Computed values

r²SCAN predicts that a (100) thin film of Nb$_2$Se (thickness ≈ 14 Å, Sb substituted for the outermost Nb) has a calculated band-gap energy of 0.00 eV. HSEsol gives the (001) surface plane of monoclinic Ca$_2$WO$_5$ (C2) (slab thickness = 21.5 Å) a calculated band-gap energy of 5.01 eV. TM gives the (101) surface plane of tetragonal Ta$_2$Ru$_3$Al (P4/mmm) (slab thickness = 11.8 Å) a calculated band-gap energy of 0.00 eV. GGA-PBEsol gives the (001) surface plane of orthorhombic RuN$_2$ (Pnnm) (slab thickness = 4.0 Å) a calculated band-gap energy of 0.00 eV. r2SCAN+rVV10 gives the (11$\bar{2}$0) surface plane of hexagonal TiPdGe (P$\bar{6}$m2) (slab thickness = 10.6 Å) a calculated band-gap energy of 0.00 eV. PBEsol+DMFT predicts that Sc2Co3Al (R-3m) has a calculated band-gap energy of 0.00 eV. r2SCAN+SOC gives tetragonal Y$_2$ScZn (P4mm) a calculated band-gap energy of 0.00 eV. GGA-PBEsol gives the (11-20) surface of MgCuP (P63mc) (9.9 Å film) (remark: doubtful: the cells may differ in a second way, such as a distortion that only some of them made, so their differences needn't come from the stated change) a calculated band-gap energy of 0.59 eV.